gaseous Fe(tfac)3, tfac: trifluoroacetylacetonato
functional: PBE0-D3(BJ)
remark: a ground state's spin is unsure
r_min(Fe–O), centre to ligand: 2.005 angstrom
longest Fe-O bond length, centre to ligand: 2.029 angstrom
IAO partial charge of the central Fe atom: 1.85 e
Bader partial charge on the Fe centre: 2.00 e